Sc6As5Se (space group C2/m)
functional: HSE06
DOS near EF (about ±0.4 eV): 0.166 states/eV per atom

HfV3In2C2 (space group P3m1)
functional: mBEEF
DOS near EF (about ±0.4 eV): 0.628 states/eV per atom

CoAl5 (space group I4/mcm), point defect Al_{Co}×, 24-atom host supercell
functional: LDA
DOS near EF (about ±0.4 eV): 0.347 states/eV per atom

Ba3ScHf2O9 (space group P-3m1)
functional: HSEsol
DOS near EF (about ±0.4 eV): 0.478 states/eV per atom